Simulation summary

Formula & Case & Method & Remark & Gibbs energy barrier at 80 °C (largest rise from the reactants or any minimum reached first) [kJ/mol] & Log10 of the Eyring rate per bond in s⁻¹ (80 °C, 1 mol/L of etchant) \\
\hline
wet chemical oxidation of the Si-Si bond in silicon (cluster model SiF$_3$-SiH$_3$) by aqueous ClO⁻ & explicit solvation by 3 extra waters, 1 molar etchant, oxidation in more than one elementary step & ωB97M-V/SMD//B3LYP-D4 & this method missed its lab check; the change with temperature is unreliable; only the oxidant's O transfer was searched, and its Cl transfer may be much faster & 61.5 & 3.8 \\